Calculated properties

Calculations on the aqueous oxidation of the Ge-Ge bond of GeH(SiH3)2-GeH3 (a cluster model of SiGe) by peracetic acid (3 further explicit waters, etchant at 1 mol/L, one-step oxidation) with ωB97M-V/SMD//B3LYP-D4 (remark: this method missed its lab check; probably too high, as this functional overestimates saddles with a long O-O bond) yield a Gibbs energy of the transition state relative to the separated reactants (2 Ge-O bonds form, Ge-Ge breaks and O-O breaks, 25 °C) of 155.7 kJ/mol.

Calculations on Ge-H oxidation of the Ge model cluster GeH(GeH3)2-H by HO2⁻(aq) (oxidation in a single elementary step, 1 molar etchant, 2 more waters included explicitly) with ωB97M-V/C-PCM//B3LYP-D4 (remark: this method missed its lab check; probably too high, as this functional overestimates saddles with a long O-O bond) yield a G(TS) − G(separated reactants) at 25 °C for forming Ge-O and H-O while breaking Ge-H and O-O of 146.5 kJ mol⁻¹.